First-principles data

Ru3Co (No. 25), same cell size and shape as Ru3Ir / vdW-DF2 (remark: doubtful) / mean carrier speed at the Fermi energy 3.006 10⁵ m/s